compound  space group  case  theory  remark  result
GeSi3  P3m1  -2% biaxial strain in the (10-10) plane  PET-OMat-S (machine-learned potential)  -  energy difference ΔE with respect to the unstrained lattice 10.03 meV atom⁻¹; ⟨σ∥⟩ (tension positive) -3.852 GPa
cubic RbZnF₃  -  +1.5% shear strain between [110] and [001]  GGA-PBEsol  -  energy difference ΔE with respect to the unstrained lattice 0.368 meV atom⁻¹; shearing stress 0.573 GPa
ZrBeSi  P63/mmc  -1.5% biaxial strain in the (10-10) plane  GGA-PBEsol  -  energy difference ΔE with respect to the unstrained lattice 6.395 meV atom⁻¹; ⟨σ∥⟩ (tension positive) -4.999 GPa
monoclinic ordered Zr₀.₂₅Ti₀.₇₅O₂  Cm, #8  -3% biaxial strain in the (100) plane  MACE-MPA-0+D3(BJ) (machine-learned potential)  -  energy difference ΔE with respect to the unstrained lattice 18.83 meV atom⁻¹; ⟨σ∥⟩ (tension positive) -8.019 GPa
cubic LiHgP  F-43m, #216  +1% biaxial strain in the (111) plane  r2SCAN+D3(BJ)  -  energy difference ΔE with respect to the unstrained lattice 1.467 meV atom⁻¹; ⟨σ∥⟩ (tension positive) 1.266 GPa
orthorhombic LiZrNbAg  Pmm2, #25  +2% biaxial strain in the (100) plane, other dimensions held  PET-OMat-S (machine-learned potential)  -  energy difference ΔE with respect to the unstrained lattice 8.008 meV atom⁻¹; ⟨σ∥⟩ (tension positive) 3.323 GPa
trigonal ordered GaTe₀.₂₅Se₀.₇₅  P3m1, #156  -0.75% uniaxial strain along [1-100]  PBE+D3(BJ)  -  energy difference ΔE with respect to the unstrained lattice 0.446 meV atom⁻¹; uniaxial stress σ (positive in tension) -0.624 GPa
tetragonal ordered MgS₀.₅Se₀.₅  P-4m2, #115  +2.4% biaxial strain in the (001) plane  GGA-PBE  -  energy difference ΔE with respect to the unstrained lattice 3.893 meV atom⁻¹; ⟨σ∥⟩ (tension positive) 1.021 GPa
cubic Ag  Fm-3m, #225  -3% uniaxial strain along [110]  GGA-PBEsol  doubtful  energy difference ΔE with respect to the unstrained lattice 5.421 meV atom⁻¹
WSeTe  -  nanosheet, +1% biaxial strain in its plane  Stillinger-Weber (force field)  -  energy difference ΔE with respect to the unstrained lattice 2.606 meV atom⁻¹; average in-plane stress σ2D (+ tensile, − compressive) 1.215 N/m
tetragonal EuPdPtAs₂  P4/nmm, #129  +1.5% biaxial strain in the (001) plane  SevenNet-0 (machine-learned potential)  -  energy difference ΔE with respect to the unstrained lattice 1.760 meV atom⁻¹; ⟨σ∥⟩ (tension positive) 0.940 GPa
orthorhombic Mn₃Ni₃Sn₂  Amm2, #38  +2.4% biaxial strain in the (001) plane, other dimensions held  SevenNet-l3i5 (machine-learned potential)  -  energy difference ΔE with respect to the unstrained lattice 13.28 meV atom⁻¹; ⟨σ∥⟩ (tension positive) 6.077 GPa
monoclinic ordered Ge₁.₅Si₁.₅N₄  Pm, #6  +2% uniaxial strain along [001], other dimensions held  MACE-MPA-0 (machine-learned potential)  -  energy difference ΔE with respect to the unstrained lattice 4.686 meV atom⁻¹; uniaxial stress σ (positive in tension) 6.373 GPa
rhombohedral NaLiTa₂O₆  R3, #146  +1.5% uniaxial strain along [0001], other dimensions held  MACE-MPA-0 (machine-learned potential)  -  energy difference ΔE with respect to the unstrained lattice 1.650 meV atom⁻¹; uniaxial stress σ (positive in tension) 2.982 GPa
rhombohedral ZnSnO₃  R3c, #161  +3% biaxial strain in the (0001) plane, other dimensions held  rigid-ion Morse (force field)  -  energy difference ΔE with respect to the unstrained lattice 24.15 meV atom⁻¹; ⟨σ∥⟩ (tension positive) 10.88 GPa
rhombohedral ordered Sn₀.₆Ge₀.₂Si₀.₂  R3m, #160  -3% biaxial strain in the (0001) plane  GGA-PBE  doubtful  energy difference ΔE with respect to the unstrained lattice 18.09 meV atom⁻¹
orthorhombic Co₃Ni₂Si₁₀  Immm, #71  +2.4% uniaxial strain along [100]  GFN1-xTB (tight binding)  -  energy difference ΔE with respect to the unstrained lattice 2.590 meV atom⁻¹; uniaxial stress σ (positive in tension) 2.378 GPa
monoclinic ordered Hf₀.₅Ti₀.₅B  P2₁/m, #11  +1% biaxial strain in the (001) plane, other dimensions held  PET-OMat-S (machine-learned potential)  -  energy difference ΔE with respect to the unstrained lattice 3.397 meV atom⁻¹; ⟨σ∥⟩ (tension positive) 4.474 GPa
trigonal Ti₃Ta₃Ru₄Cu₂  P-3m1, #164  +2.4% biaxial strain in the (0001) plane  GGA-PBE  -  energy difference ΔE with respect to the unstrained lattice 17.19 meV atom⁻¹; ⟨σ∥⟩ (tension positive) 7.343 GPa
monoclinic Sc₆InN₇  C2/m, #12  +2.25% shear strain between [010] and [100]  MACE-MPA-0 (machine-learned potential)  -  energy difference ΔE with respect to the unstrained lattice 2.894 meV atom⁻¹; shearing stress 3.537 GPa
anatase-type SnO₂  -  -3% biaxial strain in the (100) plane  PET-OMAD-S (machine-learned potential)  -  energy difference ΔE with respect to the unstrained lattice 25.43 meV atom⁻¹; ⟨σ∥⟩ (tension positive) -10.43 GPa
Fe3Co3PtNi5  Pm  +2.4% uniaxial strain along [001], other dimensions held  PET-OMat-S (machine-learned potential)  -  energy difference ΔE with respect to the unstrained lattice 5.842 meV atom⁻¹; uniaxial stress σ (positive in tension) 6.599 GPa
rhombohedral InGaS₃  R-3, #148  -1.5% uniaxial strain along [0001]  r2SCAN+D3(BJ)  -  energy difference ΔE with respect to the unstrained lattice 1.686 meV atom⁻¹; uniaxial stress σ (positive in tension) -1.797 GPa
tetragonal Mg₂CdZnO₄  P4/mmm, #123  -1.5% biaxial strain in the (100) plane  WC  -  energy difference ΔE with respect to the unstrained lattice 4.302 meV atom⁻¹; ⟨σ∥⟩ (tension positive) -4.350 GPa